DFT results

Task: estimate the r²SCAN result for orthorhombic Al8Ni2Rh4PtIr in Imm2, #44 (-4.5% uniaxial strain along [001]).
Answer: cell length a 6.367 Å, length of lattice vector b 8.122 Å, unit-cell edge length c 8.119 Å, mass density 8.956 g/cm3, average nearest-neighbor distance ⟨d_NN⟩ 2.548 Å and minimum first-shell coordination distance d_min of Ir 2.522 Å

Task: estimate the r²SCAN result for Ti2Fe7 in Fmmm (remark: doubtful).
Answer: lowest ω_opt(Γ) (< 0 if imaginary) 84.03 cm-1

Q: What does r²SCAN give for rhombohedral MoNbHfS6 in R3, #146 (remark: not the ground state)?
A: The magnetic moment per atom is 0.31 μB per atom.

Task: estimate the HSE06 result for monoclinic In2Se3S2 in Cm, #8.
Answer: theoretical smallest valence-to-conduction band gap at the same k-point 2.526 eV, modulus of rigidity (Hill average) 15.89 GPa, E_VRH 37.23 GPa, Poisson's ratio (Hill) 0.171, longitudinal acoustic velocity (polycrystalline average) 2.921 km s⁻¹ and polycrystalline transverse sound velocity 1.840 km s⁻¹

Q: What does r²SCAN give for hexagonal Ni7Zr in P-6m2, #187 (on the lattice of NbNi7)?
A: The bulk modulus is 231 GPa.

Task: estimate the PBEsol result for Mg4Mo3WN8 in Imm2 (-1% biaxial strain in the (001) plane).
Answer: effective mass of electrons 0.58 m_e

Task: estimate the AM05 result for Mn3FeHg2Al2 in Fmmm.
Answer: D(E) averaged from about 0.2 eV below to about 0.2 eV above E_F 0.615 states/eV per atom, spin polarization near the Fermi level -34.09 % and maximum spin magnetic moment on a single atom 2.868 μ_B

Q: What does WC give for D022 Al3Nb in I4/mmm, #139?
A: The D(E) averaged from about 0.2 eV below to about 0.2 eV above E_F is 0.167 states/eV per atom, the Fermi velocity averaged over the Fermi surface is 2.959 10⁵ m/s and the relative energy vs. the Pm-3m polymorph is -163.7 meV/atom.